First-principles data

| Crystal | System | Functional | Remark | Result |
|---|---|---|---|---|
| rearranged form of α-cristobalite SiO2(101) with NH2, after replacing 4.9 NH2 per nm² by Cl | reaction NH2(surface) + 1/2 Cl2(g) → Cl(surface) + 1/2 N2(g) + H2(g), surface unit cell of 1.63 nm² | rev-vdW-DF2//r²SCAN+rVV10 | not checked against measurements; the surface is metastable, as it has a lower form | mean ΔE<sub>rxn</sub> from zero up to this coverage -0.27 eV |
| Al(Me-amd)I adsorbed on Al/Ir-terminated IrAl(110) | Me-amd: N,N'-dimethylacetamidinate | optB88-vdW//rev-vdW-DF2 | the same calculation in rev-vdW-DF2 missed its lab check; some starts fell apart, so it may be short-lived | ΔE<sub>form</sub>, energy zero set by solid Al and CH<sub>4</sub>, NH<sub>3</sub>, HI and H<sub>2</sub> gases -0.50 eV |